First-principles data

Calculations on the reaction N-H* + Ru(dmpd)2 → N-Ru(dmpd)* + Hdmpd (Ru(dmpd)2 = bis(2,4-dimethylpentadienyl)ruthenium) at a full inhibitor layer of acetylacetone (enol) (bound by Hacac + NH2* → C5H7O2* + NH3; 3.4 per nm²) on a-Si₃N₄ surface bearing 4.3 NH₂ groups and 4.3 NH groups per nm² (in-plane cell area 1.16 nm², pressure of the gas 10 Pa) with transition-state theory on optB88-vdW//r²SCAN+rVV10 (remark: not checked against measurements; from a constrained structure, not a true saddle; its edge-sharing tetrahedra may be unusually reactive; one patch of a glass that a learned potential made; the final products' energy is unknown; the slab has a lower form; with estimated vibrations) yield a log10 of the site-normalised net rate (s⁻¹) at 150 °C, parallel reactions not considered of -106.0, a log10 of the site-normalised net rate (s⁻¹) at 250 °C, parallel reactions not considered of -86.2 and a log10 of the site-normalised net rate (s⁻¹) at 350 °C, parallel reactions not considered of -72.7.